{"compound": "Al/Ru-terminated RuAl(110) with an adlayer of O atoms", "system": "surface cell area 1.01 nm²", "method": "rev-vdW-DF2", "remark": "the surface itself rearranges; at best metastable in rev-vdW-DF2; may be far too high, as forms that rebuild the surface were set aside", "work function Φ at 15.8 nm⁻² [eV]": 5.74, "average Bader charge per adsorbate at a coverage of 15.8 nm⁻² [e]": -1.38}
{"compound": "clean Rh(111) surface after uptake of 12.1 I atoms/nm²", "system": "0.75 nm² surface cell", "method": "RPBE//r²SCAN+rVV10", "remark": "a rebuilt layer, which a real surface needn't reach; r2SCAN+rVV10 missed its lab check on level shifts; r2SCAN+rVV10's magnetism here may be an artefact", "E_vac − EF [eV]": 5.72, "ΔΦ relative to the unmodified surface [eV]": 0.73}